Aurivillius-phase SrBi2Ta2O9 in Cmc21, Ce on Ta's site by r²SCAN -> d_NN(Ce–O) at q = +1 2.13 angstrom, Ce off-site displacement, q = +1 0.24 angstrom, d_NN(Ce–O) at q = -1 2.11 angstrom, Ce off-site displacement, q = -1 0.13 angstrom